DFT results

Task: estimate the r2SCAN+U ΔSCF, scaled to measurement result for Ba2SiSe2S2 (P21/m).
Answer: predicted lowest Ce³⁺ 4f → 5d excitation energy 3.07 eV

Task: estimate the r2SCAN+U ΔSCF, scaled to measurement result for Sr₃Ga₃SbSi₂O₁₄ (P321).
Answer: predicted lowest Ce³⁺ 4f → 5d excitation energy 3.74 eV

Task: estimate the r2SCAN+U ΔSCF, scaled to measurement result for calcium ferrite-type CaAl₂O₄.
Answer: predicted lowest Ce³⁺ 4f → 5d excitation energy 2.65 eV

Q: What does r2SCAN+U ΔSCF, scaled to measurement give for elpasolite Rb₂NaYF₆?
A: The predicted lowest Ce³⁺ 4f → 5d excitation energy is 3.99 eV.